With RPBE on rescaled r2SCAN geometries, we obtain for one oxygen atom introduced into the amorphous Ti47N33O20 structure (no ZPVE, mean of per-cell values) (remark: not checked against measurements; a cell of the glass isn't fully settled; the settled glass's own saddles weren't calculated, which makes the barrier unsure; one hop may have a higher saddle; an unconverged hop may be higher; exchange with the host's own atoms wasn't searched, and may be easier; for H in metallic glasses such barriers are mostly above the measured ones; a learned potential made the glass) an activation energy of permeation (per atom, from triplet O2 gas) of -1.50 eV.